Computed values

| crystal | space group | case | method | remark | result |
|---|---|---|---|---|---|
| tungsten diselenide | - | recoiling Se atom, 2H polytype, bonded to 3 W, 150-atom cell at 0 K, at r2SCAN+rVV10's lattice, kicked along [-1 0.04 0.96 0.42], 4° from pointing at a bonded neighbour, on a line that passes 0.2 Å from the W atom 2.5 Å ahead, one trajectory after a recoil of 35.7 eV | r2SCAN molecular dynamics | - | distance of the struck atom from its site (at 6.09 fs) 0.56 Å; distance of the struck atom from its site (at 8.71 fs) 0.78 Å; distance of the struck atom from its site (at 13.78 fs) 1.08 Å; distance of the struck atom from its site (at 20.2 fs) 1.09 Å; distance of the struck atom from its site (at 27.22 fs) 0.85 Å; distance of the struck atom from its site (at 42.18 fs) 0.32 Å |
| Al3Sc | Pm-3m | L12 structure, in biaxial tension in (111), equal strains in the plane, free along its normal | DFT (r2SCAN) | - | stiffness of the softest long-wavelength acoustic wave (at 8% biaxial strain) 34.8 GPa; stiffness of the softest long-wavelength acoustic wave (at 10% biaxial strain) 21.1 GPa |
| InGaZnO4 (R3m) with P on 11.1% of the In sites (1.4×10²¹ cm⁻³) | - | crystal with Ga and Zn in separate layers, periodic array of neutral dopants, at the undoped r2SCAN lattice, site symmetry m, no spin-orbit coupling | DFT (r2SCAN) | not checked against measurements; another form is close in energy, and other methods may prefer it | shift on doping of the lowest level into which the valence band edge splits -0.053 eV; spectral weight of the lowest level into which the valence band edge splits 12 %; shift on doping of the second-lowest level into which the valence band edge splits 0.025 eV; spectral weight of the second-lowest level into which the valence band edge splits 45 %; shift on doping of the third-lowest level into which the valence band edge splits 0.069 eV; spectral weight of the third-lowest level into which the valence band edge splits 31 % |
| surface reaction (CH3)2NNH2_ads → CH3N(CH2)NH2_ads + H_ads on Ir(111) with 7.8 × 10¹⁴ cm⁻² of preadsorbed NH | - | 1.03 nm² cell | harmonic transition-state theory on RPBE//rev-vdW-DF2 | the layer has a lower arrangement that the search missed; may be too fast, as any rise to the separated fragments isn't counted | log10 of the forward rate constant in s⁻¹ (200 °C) -6.3; log10 of the forward rate constant in s⁻¹ (300 °C) -3.0; log10 of the forward rate constant in s⁻¹ (400 °C) -0.6; log10 of the reaction probability per collision from the gas (300 °C, if the layer doesn't block it) -19.3 |
| GaN(0001), with NH2 on three in four of the top Ga atoms and NH3 on the rest | - | O atom (in C5HF6O2, which has no bond to the surface; bonded to C; accepting an H bond from N; one of 2 alike) of reacted hexafluoroacetylacetone (enol) (split into C5HF6O2 (with no bond to the surface) and H (on N)), coverage 0.95 per nm² | r2SCAN ΔSCF on r2SCAN+rVV10 geometries | not checked against measurements; the slab has an unscreened polarization field; other products may be lower | core-level O 1s binding-energy shift (relative to O bonded to C in gaseous Hhfac) -3.66 eV; initial-state part of the O 1s shift (relative to O bonded to C in gaseous Hhfac) -2.39 eV; final-state (screening) part of the O 1s shift (relative to O bonded to C in gaseous Hhfac) -1.27 eV |
| surface reaction MoO2Br2_ads → MoO2Br_ads + Br_ads on Mo(321) with 12.6 × 10¹⁴ cm⁻² of preadsorbed NH | - | 1.11 nm² cell | RPBE//rev-vdW-DF2 | - | energy of the transition state relative to the gas-phase reactant -1.90 eV |
| bcc W Σ3 (111)[1-10] symmetric tilt GB with Mo at the boundary | - | substituting for W, 5.75 solute atoms per nm² | LAK + Landauer transport | the same calculation in r2SCAN missed its lab check on pure metals' clean boundaries; may not be converged | specific resistance added to the clean boundary's 0 fΩ m²; specific resistance 1.67 fΩ m²; mean electron reflection probability 55.3 %; Landauer conductance per area 0.3304 ×10¹⁵ S/m² |
| α-bismuth(III) selenide | - | molybdenum-on-bismuth substitution, in the growth that favours it most, with chemical potentials relative to the elements of -0.8 eV for Mo and 0 eV for Bi | r2SCAN+rVV10 with HSE06 band edges | not checked against measurements | formation energy with Fermi level at valence band top (charge +3) 0.90 eV; formation energy with Fermi level at valence band top (charge +2) 0.99 eV; formation energy with Fermi level at valence band top (charge +1) 1.09 eV; formation energy with Fermi level at valence band top (charge 0) 1.31 eV; formation energy with Fermi level in mid gap 1.31 eV |